Simulation summary

| Crystal | Symmetry | Method | Mean interatomic distance between silver and its 6 nearest neighbouring atoms [Å] | Mean interatomic distance between sodium and its 6 nearest neighbouring atoms [Å] |
|---|---|---|---|---|
| Ag1 Br4 Fe1 Na1 | P2/m | hybrid DFT (HSE06) | 2.901 | 2.966 |